Task: estimate the DFT-r2SCAN result for an O atom (neighbours Ga at 1.84 Å (which has 4 O), Zn at 1.88 Å (3 O), In at 2.12 Å (5 O); 2.65 Å from the defect) at interstitial H (charge 0; as H on metal; nearest metals Zn at 1.6 Å, Ga at 3.5 Å, Ga at 4.1 Å, Ga at 4.2 Å and In at 4.4 Å) in InGaZnO4 (amorphous, low density, 4.75 g/cm³) (remark: a learned potential made the glass; this form is never the stable one in HSE06).
Answer: oxygen-17 isotropic hyperfine coupling (HFC) -43.0 MHz, ¹⁷O hyperfine principal value (smallest in magnitude) -13.0 MHz, intermediate-magnitude principal value of the ¹⁷O hyperfine tensor -14.0 MHz and principal value of A(¹⁷O) with the largest magnitude -101 MHz

Task: estimate the r²SCAN on r²SCAN+rVV10 geometries result for a surface Si atom (bonded to 3 O, and to N of the adsorbate; 1.5 Å below the adsorbate-free surface's top heavy atom) beside reacted Zr(NEtMe)4 (split into C9H24N3Zr (on O and Si) and C3H8N (on Si)) on dehydrated amorphous SiO2 surface exposing strained silicon atoms and bearing 1.4 free OH groups per square nanometer (coverage = 0.69/nm2) (remark: one small patch, and a learned potential made the glass; the surface is metastable, as it has a lower form; other products may be lower).
Answer: Bader atomic charge q(Si) in the electronic ground state 3.18 e and final-state Bader charge of Si, including the core-hole charge 3.29 e